{"compound": "Pd5AuAgIn5", "space_group": "Cm", "system": "-0.5% biaxial strain in the (100) plane", "method": "DFT-r2SCAN", "calculated energy band gap [eV]": 0.00}
{"compound": "Sr4TaNbN2O6", "space_group": "Amm2", "method": "DFT (LDA)", "remark": "doubtful", "mh* (harmonic average over directions) [mₑ]": 0.490}
{"compound": "Ca2ZrBiO6", "space_group": "P2_1/c", "method": "SevenNet-l3i5 (machine-learned potential)", "remark": "without LO-TO splitting", "highest-frequency Γ mode without LO–TO splitting [cm⁻¹]": 659}
{"compound": "SrCaFeN2", "space_group": "C2/m", "system": "-2.25% uniaxial strain along [100]", "method": "DFT-PBEsol", "remark": "doubtful", "electron effective mass m* [mₑ]": 3.94}
{"compound": "NbPd2CoSi4", "space_group": "Pm", "method": "DFT-r2SCAN", "average distance from the Nb site to its 14 nearest neighbors [angstrom]": 2.884}
{"compound": "BaAgPO4", "space_group": "P-42c", "method": "DFT-r2SCAN", "electron effective mass m* [mₑ]": 0.53}
{"compound": "CaCrRh2", "space_group": "P4/mmm", "system": "at 9 GPa", "method": "DFT (LDA)", "total magnetic moment per atom [μB/atom]": 0.00}
{"compound": "Pd3IrTe6", "space_group": "Cm", "method": "DFT (LDA)", "remark": "doubtful: it includes the strain energy of another functional's geometry", "ΔHf [eV per atom]": -0.18}
{"compound": "Mg2LaTaO6", "space_group": "R-3", "system": "+2% uniaxial strain along [11-20]", "method": "DFT-HSE06", "calculated energy band gap [eV]": 5.77}
{"compound": "PbTiAs2O8", "space_group": "C2/m", "system": "+4.5% biaxial strain in the (010) plane, other dimensions held", "method": "MGGAC", "remark": "doubtful", "electron effective mass m* [mₑ]": 1.63}
{"compound": "infinite-layer NdNiO2", "method": "HSEsol", "remark": "doubtful", "total magnetic moment per atom [μB/atom]": 0.52}
{"compound": "Lu6Se5", "space_group": "C2/m", "system": "+1.6% biaxial strain in the (001) plane, other dimensions held", "method": "PET-OMat-S (machine-learned potential)", "strain energy [meV/atom]": 5.669, "direction-averaged in-plane stress σip (positive for tension) [GPa]": 2.323}